{"formula": "Ba2Au4Zn3Al", "sg": "P-4m2, No. 115", "xc": "r2SCAN meta-GGA", "total DOS at the Fermi energy calculated with SOC [per eV per atom]": 0.44}
{"formula": "Ca2Y5Fe2", "sg": "Cmce, No. 64", "xc": "r2SCAN meta-GGA", "volume [Å³ per atom]": 30.8}
{"formula": "LiMnCrF6", "sg": "P-31c, No. 163", "xc": "r2SCAN+U", "electron DOS mass mde [mₑ]": 21, "effective density of states for electrons at room temperature [per cm³]": 2.3e+21, "energy of the next same-spin conduction band above the lowest conduction band [eV]": 0.00, "exchange splitting between the conduction band minima of the two spin channels [eV]": 0.74, "mh* [mₑ]": 39, "effective hole mass for density of states calculations [mₑ]": 21}
{"formula": "Ta2Co", "sg": "I4/mcm, No. 140", "xc": "r2SCAN meta-GGA", "σ_abs/V for a small spherical nanoparticle in water at λ = 400–700 nm [μm²/μm³]": 11, "σ_abs/V for a small spherical nanoparticle in water at λ = 700–1350 nm [μm²/μm³]": 3.6}
{"formula": "CuInSn2", "sg": "R3m, No. 160", "xc": "r2SCAN meta-GGA", "Cu 3d PDOS at EF (states/eV/Cu atom)": 0.070, "In 5s PDOS at EF (states/eV/In atom)": 0.12, "In 5p PDOS at EF (states/eV/In atom)": 0.26, "Sn 5s PDOS at EF (states/eV/Sn atom)": 0.051, "Sn 5p PDOS at EF (states/eV/Sn atom)": 0.36}
{"formula": "Sc3CuAu2In3", "sg": "P-62m", "xc": "r2SCAN meta-GGA", "modulus of the copper nuclear quadrupole coupling e²Qq/h [MHz]": 18.0, "Cu NQR frequency ν_NQR (highest line) [MHz]": 8.98, "Vzz(In) [×10²¹ V/m²]": 5.29, "ηQ(In)": 0.93, "modulus of the indium nuclear quadrupole coupling e²Qq/h [MHz]": 98.7, "In NQR frequency ν_NQR (highest line) [MHz]": 15.2}
{"formula": "Na2AgYCl6", "sg": "R3", "xc": "r2SCAN+rVV10", "effective hole mass parallel to the ab plane [mₑ]": 7.9, "hole effective mass along [001] [mₑ]": 4.8}
{"formula": "Sc6WTe2", "sg": "P-62m, No. 189", "xc": "r2SCAN meta-GGA", "5p orbital population per Te atom (occupied states)": 4.6, "tellurium 5p band centre (filled states only, Fermi level at zero) [eV]": -4.74}
{"formula": "ordered PbZr0.5Ti0.5O3", "sg": "P4mm, No. 99", "xc": "r2SCAN meta-GGA", "mean net atomic charge of Pb from Bader analysis [e]": 1.41, "mean net atomic charge of Zr from Bader analysis [e]": 2.64, "mean net atomic charge of Ti from Bader analysis [e]": 2.30, "mean net atomic charge of O from Bader analysis [e]": -1.29}
{"formula": "cuprosklodowskite (CuU2Si2O10(OH)2·6H2O)", "experimental value": "density 3.83 g/cm³ (cuprosklodowskite)", "xc": "r2SCAN+U", "E above hull [meV/atom]": 3, "density ρ [g/cc]": 3.88, "formation enthalpy with spin-orbit coupling [eV per atom]": -1.900}
{"formula": "La4PtSe2S", "sg": "P2/m", "xc": "r2SCAN+rVV10", "volume [Å³ per atom]": 27.5}
{"formula": "Ca3PbTe4", "sg": "Cmmm, No. 65", "xc": "r2SCAN+rVV10", "formation energy per atom [eV per atom]": -1.55}